Computed values

With Boltzmann equation in the hybrid HSE06, we obtain for half-Heusler ZrPdSn (temperature: 300) an average lattice thermal conductivity at room temperature from the Boltzmann transport equation (HSE06) of 16.22 W/m-K, a phonon thermal conductivity κ_ph in the direction where it is lowest, from the Boltzmann equation with HSE06 at room temperature of 16.22 W/m-K, a max/min LTC anisotropy at room temperature (DFT-HSE06 + BTE) of 1.00, an average phonon linewidth-to-frequency ratio at room temperature from the Boltzmann transport equation with HSE06 of 0.37 % and a relative coherence contribution to the lattice thermal conductivity at room temperature (BTE, HSE06) of 0.36 %.